Calculations on [MoO2(C2H2O3)(OH)(H2O)]⁻ in aqueous solution (distorted octahedral, singlet, ligand bound by 1 alcohol O and 1 carboxyl O; ligand, in any protonation state: glycolate) with ωB97M-V/SMD//B3LYP-D4 with no outer waters yield a HOMO energy of -9.907 eV, a LUMO energy (may be a diffuse state) of 0.382 eV, a continuum solvation energy of -283.6 kJ/mol and a dipole moment (about the center of mass) of 5.36 D.